DFT results

compound  space group  case  functional  surface energy [J/m2]
Hf5Si3B  P63/mcm  (11-20) surface  r2SCAN  2.2